| Compound | Symmetry | System | Method | Remark | Result |
|---|---|---|---|---|---|
| Re<sub>3</sub>Al | Fm-3m | - | PET-OMAD-S (machine-learned potential) | - | average volume per atom 14.2 Å³/atom |
| WPtS3Te | P3m1 | neutral Pt interstitial, 24-atom cell, from the pure elements | PET-MAD-S 1.6 (machine-learned potential) | doubtful: it includes the strain energy of another functional's geometry | formation energy 0.98 eV |
| Ge<sub>2</sub>P<sub>2</sub>Te | P-3m1 | sheet, 1 layer | LDA | - | WF 5.02 eV |
| α-NaS | P-62m | (10-10) surface, 17.5 Å film | PBEsol | - | E<sub>vac</sub> − E<sub>CBM</sub> 3.47 eV |